crystal	symmetry	system	method	result
Cs$_2$CuBiF$_6$	P4/mmm, tetragonal	-	SevenNet-0 (machine-learned potential)	formation energy from the elements -2.23 eV per atom
In$_5$Al$_2$PAs$_6$	Imm2, orthorhombic	-1.5% biaxial (001) strain at constant perpendicular cell length	GGA-PBE	theoretical energy gap 0.44 eV